DFT results

Calculations on a (061)-oriented CuZr2GeSi3 surface (space group Cmcm, No. 63) with DFT-r2SCAN yield a specific surface energy of 1.58 J m-2.
Calculations on Sn4CoGd2 (space group Amm2, No. 38) with r²SCAN+DMFT at 600 K with a fixed double counting, paramagnetic yield a band gap of the paramagnetic state from DMFT of 0.0 eV, a m*/m_DFT from DMFT of 1.18, an electronic specific heat coefficient γ per formula unit from dynamical mean-field theory of 9.7 mJ/(mol K²), a largest DMFT instantaneous local moment m_inst along the spin quantisation axis of 1.37 μ_B and a largest dynamically screened local magnetic moment along a single axis in the paramagnetic phase (DMFT) of 0.20 μ_B.
Calculations on GaZn2AgSe4 (space group I-4, No. 82) with DFT-r2SCAN yield a volume per atom of 23.8 Å³ per atom.
With r²SCAN+rVV10, we obtain for monoclinic YO2H a ΔHf of -2.92 eV/atom.